Computed values

- a-Al₂O₃ (7.2 OH/nm²), MoOF4 adsorbed, 1.11 nm² cell: transition-state theory on rev-vdW-DF2//r2SCAN+rVV10 (remark: not checked against measurements; one patch of a glass that a learned potential made; the reference surface relaxed to a lower form; the slab has a lower form) Arrhenius desorption activation energy of the intact molecule at 250 °C 1.63 eV, log10 k_des (k_des in s⁻¹) for desorption of the intact molecule at 150 °C -1.9, log10 k_des (k_des in s⁻¹) for desorption of the intact molecule at 250 °C 1.8, log10 k_des (k_des in s⁻¹) for desorption of the intact molecule at 350 °C 4.3, log10 k_des (k_des in s⁻¹) for desorption of the intact molecule at 450 °C 6.1
- methylated amorphous SiO2 (a model of SiOCH), with 2.8 Si-CH3 and 1.4 OH per nm², (dimethylamino)dimethyl(3,3,3-trifluoropropyl)silane adsorbed, 1.45 nm² cell: transition-state theory on ωB97M-V//r2SCAN+rVV10 (remark: not checked against measurements; one patch of a glass that a learned potential made; the slab may have a lower form) Arrhenius desorption activation energy of the intact molecule at 250 °C 0.82 eV, log10 k_des (k_des in s⁻¹) for desorption of the intact molecule at 150 °C 9.1, log10 k_des (k_des in s⁻¹) for desorption of the intact molecule at 250 °C 11.0, log10 k_des (k_des in s⁻¹) for desorption of the intact molecule at 350 °C 12.2, log10 k_des (k_des in s⁻¹) for desorption of the intact molecule at 450 °C 13.1
- bare (100) face of TiN, tetrakis(dimethylamido)zirconium adsorbed on a full inhibitor layer of bis(dimethylamino)dimethylsilane (bound by SiMe2(NMe2)2 → SiC4H12N* + C2H6N*; 1.1 per nm²), less one molecule per cell,, 1.78 nm² cell: transition-state theory on optB88-vdW//r2SCAN+rVV10 (remark: not checked against measurements; its electronic state is in doubt; with estimated vibrations) Arrhenius desorption activation energy of the intact molecule at 250 °C 3.09 eV, log10 k_des (k_des in s⁻¹) for desorption of the intact molecule at 150 °C -12.2, log10 k_des (k_des in s⁻¹) for desorption of the intact molecule at 250 °C -5.1, log10 k_des (k_des in s⁻¹) for desorption of the intact molecule at 350 °C -0.4
- clean Ru(0001) surface, bis(ethylcyclopentadienyl)ruthenium adsorbed on a full inhibitor layer of butylphosphonic acid (bound by BuPO3H2 → PC4H10O3* + ½ H2; 5.7 per nm²), 1.57 nm² cell: transition-state theory on rev-vdW-DF2//r2SCAN+rVV10 (remark: not checked against measurements; the reference layer relaxed to a lower form; with estimated vibrations) Arrhenius desorption activation energy of the intact molecule at 250 °C 0.60 eV, log10 k_des (k_des in s⁻¹) for desorption of the intact molecule at 150 °C 11.1, log10 k_des (k_des in s⁻¹) for desorption of the intact molecule at 250 °C 12.5
- a-HfO₂ (6.7 OH/nm²), trichloro(cyclopentadienyl)hafnium adsorbed, 1.19 nm² cell: transition-state theory on rev-vdW-DF2//r2SCAN+rVV10 (remark: not checked against measurements; one patch of a glass that a learned potential made) Arrhenius desorption activation energy of the intact molecule at 250 °C 1.82 eV, log10 k_des (k_des in s⁻¹) for desorption of the intact molecule at 150 °C -2.5, log10 k_des (k_des in s⁻¹) for desorption of the intact molecule at 250 °C 1.7, log10 k_des (k_des in s⁻¹) for desorption of the intact molecule at 350 °C 4.5, log10 k_des (k_des in s⁻¹) for desorption of the intact molecule at 450 °C 6.5
- clean Pt(111) surface, MoCl5 adsorbed on a full inhibitor layer of trimethoxy(propyl)silane (bound by Si(nPr)(OMe)3 → SiC6H15O3* + ½ H2; 1.8 per nm²), 1.67 nm² cell: transition-state theory on rev-vdW-DF2//r2SCAN+rVV10 (remark: not checked against measurements; it binds more strongly between the inhibitors; the adsorbed precursor is ionized, so this holds only at about one per cell; with estimated vibrations) Arrhenius desorption activation energy of the intact molecule at 400 °C 0.97 eV, log10 k_des (k_des in s⁻¹) for desorption of the intact molecule at 250 °C 7.4, log10 k_des (k_des in s⁻¹) for desorption of the intact molecule at 400 °C 9.6, log10 k_des (k_des in s⁻¹) for desorption of the intact molecule at 550 °C 10.9
- Cu2O(100) with 5.6 bridging OH per nm² (a model of copper's native oxide), bis(cyclopentadienyl)dimethylhafnium adsorbed, 1.43 nm² cell: transition-state theory on optB88-vdW//r2SCAN+rVV10 (remark: not checked against measurements) Arrhenius desorption activation energy of the intact molecule at 250 °C 0.89 eV, log10 k_des (k_des in s⁻¹) for desorption of the intact molecule at 150 °C 6.9, log10 k_des (k_des in s⁻¹) for desorption of the intact molecule at 250 °C 8.9, log10 k_des (k_des in s⁻¹) for desorption of the intact molecule at 350 °C 10.3, log10 k_des (k_des in s⁻¹) for desorption of the intact molecule at 450 °C 11.2
- clean W(110) surface, pentakis(dimethylamido)tantalum adsorbed on a full inhibitor layer of butanethiol (bound by BuSH → C4H9* + S* + ½ H2; 2.7 per nm²), 1.48 nm² cell: transition-state theory on r2SCAN+rVV10 (remark: not checked against measurements; with estimated vibrations) Arrhenius desorption activation energy of the intact molecule at 250 °C 0.84 eV, log10 of the prefactor of molecular desorption in s⁻¹ at 250 °C 19.6, log10 k_des (k_des in s⁻¹) for desorption of the intact molecule at 150 °C 9.6, log10 k_des (k_des in s⁻¹) for desorption of the intact molecule at 250 °C 11.5, log10 k_des (k_des in s⁻¹) for desorption of the intact molecule at 350 °C 12.8
- non-crystalline Si₃N₄ with 4.3 surface NH₂ and 4.3 surface NH per square nanometer, bis(diethylamino)silane adsorbed, 2.33 nm² cell: transition-state theory on ωB97M-V//r2SCAN+rVV10 (remark: not checked against measurements; one patch of a glass that a learned potential made; the slab has a lower form) Arrhenius desorption activation energy of the intact molecule at 250 °C 0.91 eV, log10 k_des (k_des in s⁻¹) for desorption of the intact molecule at 150 °C 8.0, log10 k_des (k_des in s⁻¹) for desorption of the intact molecule at 250 °C 10.1, log10 k_des (k_des in s⁻¹) for desorption of the intact molecule at 350 °C 11.5, log10 k_des (k_des in s⁻¹) for desorption of the intact molecule at 450 °C 12.5
- clean Mo(110) surface, MoO2Cl2 adsorbed on a full inhibitor layer of methoxytrimethylsilane (bound by SiMe3(OMe) → SiC4H11O* + ½ H2; 2.6 per nm²), less one molecule per cell,, 1.54 nm² cell: transition-state theory on optB88-vdW//r2SCAN+rVV10 (remark: not checked against measurements; with estimated vibrations) Arrhenius desorption activation energy of the intact molecule at 400 °C 5.00 eV, log10 k_des (k_des in s⁻¹) for desorption of the intact molecule at 250 °C -30.0, log10 k_des (k_des in s⁻¹) for desorption of the intact molecule at 400 °C -19.2, log10 k_des (k_des in s⁻¹) for desorption of the intact molecule at 550 °C -12.4
- bare Cu(111), bis(ethylcyclopentadienyl)ruthenium adsorbed on a full inhibitor layer of acetylacetone (enol) (bound by Hacac → C5H7O2* + ½ H2; 2.7 per nm²), 1.48 nm² cell: transition-state theory on r2SCAN+rVV10 (remark: not checked against measurements; with estimated vibrations) Arrhenius desorption activation energy of the intact molecule at 250 °C 0.60 eV, log10 of the prefactor of molecular desorption in s⁻¹ at 250 °C 18.2, log10 k_des (k_des in s⁻¹) for desorption of the intact molecule at 150 °C 11.1, log10 k_des (k_des in s⁻¹) for desorption of the intact molecule at 250 °C 12.5
- bare RuO2(110), H2 adsorbed, 1.18 nm² cell: transition-state theory on rev-vdW-DF2//r2SCAN+rVV10 (remark: this method missed its lab check on desorption; its electronic state is in doubt; r2SCAN+rVV10's magnetism here may be an artefact) Arrhenius desorption activation energy of the intact molecule at 250 °C 0.38 eV, log10 k_des (k_des in s⁻¹) for desorption of the intact molecule at 150 °C 10.5, log10 k_des (k_des in s⁻¹) for desorption of the intact molecule at 250 °C 11.4, log10 k_des (k_des in s⁻¹) for desorption of the intact molecule at 350 °C 11.9, log10 k_des (k_des in s⁻¹) for desorption of the intact molecule at 450 °C 12.4
- a-TiO₂ (4.1 OH/nm²), methoxo(methyl)bis(methylcyclopentadienyl)hafnium adsorbed, 1.46 nm² cell: transition-state theory on HSE06-D3(BJ)//r2SCAN+rVV10 (remark: not checked against measurements; one patch of a glass that a learned potential made) Arrhenius desorption activation energy of the intact molecule at 250 °C 1.64 eV, log10 k_des (k_des in s⁻¹) for desorption of the intact molecule at 150 °C 2.3, log10 k_des (k_des in s⁻¹) for desorption of the intact molecule at 250 °C 6.0, log10 k_des (k_des in s⁻¹) for desorption of the intact molecule at 350 °C 8.6, log10 k_des (k_des in s⁻¹) for desorption of the intact molecule at 450 °C 10.4
- bare C54-TiSi2(001), MoO2Cl2 adsorbed on a full inhibitor layer of pyridine (bound by pyridine → C5H4N* + H*; 3.8 per nm²), 1.57 nm² cell: transition-state theory on optB88-vdW//r2SCAN+rVV10 (remark: not checked against measurements; it binds more strongly between the inhibitors; the adsorbed precursor is ionized, so this holds only at about one per cell; the slab has a lower form; with estimated vibrations) Arrhenius desorption activation energy of the intact molecule at 400 °C 1.20 eV, log10 k_des (k_des in s⁻¹) for desorption of the intact molecule at 250 °C 4.8, log10 k_des (k_des in s⁻¹) for desorption of the intact molecule at 400 °C 7.4, log10 k_des (k_des in s⁻¹) for desorption of the intact molecule at 550 °C 9.1
- bare (100)-oriented Si₀.₅Ge₀.₅ surface reconstructed into a p(2×2) pattern of tilted dimers, B2H6 adsorbed, 1.22 nm² cell: transition-state theory on r2SCAN+rVV10 (remark: not checked against measurements; one random arrangement of the alloy) Arrhenius desorption activation energy of the intact molecule at 250 °C 0.33 eV, log10 of the prefactor of molecular desorption in s⁻¹ at 250 °C 15.4, log10 k_des (k_des in s⁻¹) for desorption of the intact molecule at 150 °C 11.3, log10 k_des (k_des in s⁻¹) for desorption of the intact molecule at 250 °C 12.1, log10 k_des (k_des in s⁻¹) for desorption of the intact molecule at 350 °C 12.6, log10 k_des (k_des in s⁻¹) for desorption of the intact molecule at 450 °C 13.0
- Si(100)-(2×1), with one Cl on each dimer atom, GeH4 adsorbed, 1.18 nm² cell: transition-state theory on ωB97M-V//r2SCAN+rVV10 (remark: not checked against measurements) Arrhenius desorption activation energy of the intact molecule at 250 °C 0.05 eV, log10 k_des (k_des in s⁻¹) for desorption of the intact molecule at 150 °C 12.6, log10 k_des (k_des in s⁻¹) for desorption of the intact molecule at 250 °C 12.8, log10 k_des (k_des in s⁻¹) for desorption of the intact molecule at 350 °C 12.8, log10 k_des (k_des in s⁻¹) for desorption of the intact molecule at 450 °C 12.8
- wurtzite-structure (B4) CoO(0001) with 5.7 bridging OH per nm², standing in for the native oxide of cobalt, bis(ethylcyclopentadienyl)ruthenium adsorbed on a full inhibitor layer of acetylacetone (enol) (bound by Hacac + OH* → C5H7O2* + H2O; 2.8 per nm²), less one molecule per cell,, 1.40 nm² cell: transition-state theory on r2SCAN+rVV10 (remark: not checked against measurements; with estimated vibrations) Arrhenius desorption activation energy of the intact molecule at 250 °C 0.77 eV, log10 of the prefactor of molecular desorption in s⁻¹ at 250 °C 18.2, log10 k_des (k_des in s⁻¹) for desorption of the intact molecule at 150 °C 9.0, log10 k_des (k_des in s⁻¹) for desorption of the intact molecule at 250 °C 10.8, log10 k_des (k_des in s⁻¹) for desorption of the intact molecule at 350 °C 12.0